Simulation summary

Nb4VMo3Cr16 in P-43m, No. 215; PET-OMat-S (machine-learned potential); energy of formation: 0.04 eV/atom